Computed values

formula & system & functional & remark & result \\
\hline
amorphous phase of GeSe & reaction Ge-Se + H2 → Ge-H + H-Se of one molecule with one Ge-Se bond, reaction at the bond whose TS lies lowest of those examined & PBE0-D3(BJ) on r²SCAN+rVV10 geometries & barely checked against measurements; a learned potential made the glass; probably about 0.2 eV too low, to judge by coupled cluster on molecules; a higher saddle may lie on the way & activation barrier (from the molecule's lowest state beside the bond) 0.99 eV \\
H interstitial in amorphous In-Si-O (In:Si = 14:1) & charge +1, hydroxyl O bonded to In at 2.17, 2.20 and 2.49 Å, next O at 1.7 Å from H & r²SCAN & a learned potential made the glass; this method's wavenumbers just missed their lab check & harmonic O-H stretch wavenumber 3134 cm-1; O-H bond length 0.996 Å; Bader charge of H 0.62 e \\